Simulation summary

formula & space group & system & method & remark & result \\
\hline
CrMoF6 & R-3 & neutral Mo-on-Cr antisite, 32-atom cell & DFT (LDA) & - & net magnetic moment of the simulation cell (spin only) 24 μB; maximum site-projected spin moment 2.919 μB \\
HfO7Si2Sn & C2 & silicon-site boron (B_Si), dopant: B, 16.7% & r2SCAN0 & doubtful & theoretical max. energy gap near EF 2.618 eV \\
lanthanum indium germanide (La2InGe2) & P4/mbm & lanthanum-site zirconium (Zr_La), dopant: Zr, 6.25% & DFT-r2SCAN & - & electronic DOS in a window of about ±0.4 eV centered on the Fermi energy 0.431 states/eV per atom \\
GeHfO8Sn2 & Immm & - & DFT-r2SCAN & - & absorption edge at α = 10 μm⁻¹ 4.633 eV; power reflection coefficient at 589 nm 12.12 %; index of refraction at 589 nm 2.068; imaginary part of the refractive index at 589 nm 0.000; index of refraction at 193 nm 2.417; imaginary part of the refractive index at 193 nm 0.463 \\
manganese gallium silicide (Mn2Ga2Si) & P-3m1 & (0001) facet, 10.0-Å-thick slab & DFT-r2SCAN & - & average distance from each atom to its closest neighbor 2.473 angstrom; separation of the film's two opposite outermost atomic planes 8.872 angstrom; min. internuclear distance 2.355 angstrom \\
Ca-Ag-Ga compound CaAg3Ga3 & P21/m & (0 1 0) facet, 4.4-Å-thick slab & DFT-PBEsol & - & vacuum work function 3.96 eV \\
Hf-Co-Pt compound Hf12Co3Pt & Fm-3 & - & DFT-PBEsol & - & mean atomic volume 18.2 A^3/atom \\
Sr-Mg-Ir compound SrMg8Ir4 & I4/mmm & neutral magnesium on the iridium site (Mg_Ir), 52-atom supercell & DFT-r2SCAN & - & average outward movement of the atoms coordinating the defect site 0.088 angstrom; largest displacement magnitude among host-lattice atoms 0.167 angstrom \\
Sr-Ca-Pb compound SrCaPb & Pnma & lead-site gallium (Ga_Pb), site fraction 1/8 & DFT (LDA) & doubtful: it includes the strain energy of another functional's geometry & substitutional energy 1.26 eV \\
ordered BaS0.25Se0.75 & R-3m & - & DFT-PBEsol & without LO-TO splitting & highest optical phonon frequency at Γ 210 cm^-1 \\
Cd3HgS2Te2 & P3m1 & - & DFT-PBEsol & - & Voigt–Reuss–Hill shear modulus 14.06 GPa; Young's modulus E in the Hill approximation 38.45 GPa; C11 67.72 GPa; C12 40.19 GPa; C13 34.27 GPa; C33 80.52 GPa \\
titanium zinc nitride (Ti3ZnN) & P63/mmc & - & DFT-r2SCAN & - & mean atomic volume 13.6 A^3/atom \\